Simulation summary

Calculations on a sheet of GeSb2Se4 with rev-vdW-DF2 (remark: doubtful) yield an ionization potential of 5.0 eV.
Calculations on a sheet of BiVBr6 (+1% uniaxial strain along a shortest lattice vector) with WC yield an ionization potential of 5.8 eV.
With DFT (LDA), we obtain for a 2D sheet of SSbScSeTe (+2% in-plane biaxial strain) (remark: doubtful) an ionization potential of 6.4 eV.
Calculations on a sheet of SnZrTiS6 with DFT-r2SCAN yield an ionization potential of 6.8 eV.
Calculations on a sheet of Ga2SeS (+3% biaxial strain in its plane) with DFT-PBE yield an ionization potential of 5.9 eV.
Calculations on a 2D sheet of GaS (ε_yy = +6%, other strain components zero, y in-plane and ⊥ shortest lattice vector) with PBE0@PBE yield an ionization potential of 7.0 eV.
Calculations on a 2D sheet of Bi₂GeTe₄ (ε_yy = +1.6%, other strain components zero, y in-plane and ⊥ shortest lattice vector) with PW91 yield an ionization potential of 5.1 eV.
Calculations on a sheet of Nb4SiTe4 with DFT-PBEsol yield an ionization potential of 4.8 eV.
Calculations on a 2D sheet of Bi₂Te₃ with DFT-PBEsol yield an ionization potential of 5.3 eV.
Calculations on a 2D sheet of Mo₃SSe₃Te₂ (+0.5% in-plane biaxial strain) with DFT-PBEsol (remark: doubtful) yield an ionization potential of 5.3 eV.
Calculations on a 2D sheet of CdI₂ with HSE06@PBE yield an ionization potential of 6.8 eV.
With DFT-r2SCAN, we obtain for a sheet of WSSe an ionization potential of 5.6 eV.
With HSE06@PBE, we obtain for a 2D sheet of BiSbSeTe₂ (uniaxial strain of +3.2% in the sheet plane, transverse to the shortest primitive vector) (remark: doubtful) an ionization potential of 5.6 eV.
Calculations on a sheet of Bi2InSbTe6 with PBEsol+D3(BJ) (remark: doubtful) yield an ionization potential of 5.3 eV.
Calculations on a 2D sheet of ordered WSe₁.₅Te₀.₅ with DFT (LDA) (remark: doubtful) yield an ionization potential of 4.8 eV.
With DFT-PBE, we obtain for a 2D sheet of BiCdClSe₂ an ionization potential of 5.7 eV.
With DFT-PBEsol, we obtain for a sheet of In2GaSe2S (+0.75% uniaxial strain along a shortest lattice vector) an ionization potential of 6.0 eV.
Calculations on a 2D sheet of SSn with DFT-PBE yield an ionization potential of 4.6 eV.
With r²SCAN+rVV10, we obtain for a 2D sheet of AsBiF₂N₂ an ionization potential of 6.2 eV.
Calculations on a 2D sheet of CuInP₂Se₆ with DFT-r2SCAN yield an ionization potential of 5.2 eV.
With DFT-PBE, we obtain for a 2D sheet of GeSSe (remark: doubtful) an ionization potential of 5.7 eV.
Calculations on a 2D sheet of HfSe₂ (-1% in-plane biaxial strain) with DFT-PBEsol yield an ionization potential of 6.3 eV.
With HSE06@PBE, we obtain for a 2D sheet of InS an ionization potential of 6.9 eV.
Calculations on a sheet of BiPSeTe2 with DFT (LDA) (remark: doubtful) yield an ionization potential of 5.3 eV.
Calculations on a 2D sheet of Br₆SnZn (+4% in-plane biaxial strain) with DFT-HSE06 yield an ionization potential of 8.1 eV.
Calculations on a 2D sheet of MoS₂ (+0.8% in-plane biaxial strain) with DFT-r2SCAN yield an ionization potential of 6.1 eV.
With DFT-r2SCAN, we obtain for a 2D sheet of MoSe₂ (+2% in-plane biaxial strain) an ionization potential of 5.6 eV.
Calculations on a 2D sheet of SSeZr with HSE06@PBE (remark: doubtful) yield an ionization potential of 6.2 eV.
Calculations on a 2D sheet of BaO₄Sn₃ with BLYP+SOC (remark: doubtful) yield an ionization potential of 5.1 eV.
Calculations on a 2D sheet of HfS₂ (uniaxial strain of +3% in the sheet plane, transverse to the shortest primitive vector) with DFT-PBE yield an ionization potential of 6.5 eV.
With PBEsol+SOC, we obtain for a sheet of InAlO3 (on the lattice of GaAlO3) (remark: doubtful) an ionization potential of 8.5 eV.
With HSE06@PBE, we obtain for a 2D sheet of GeSb₂Te₄ (remark: doubtful) an ionization potential of 4.7 eV.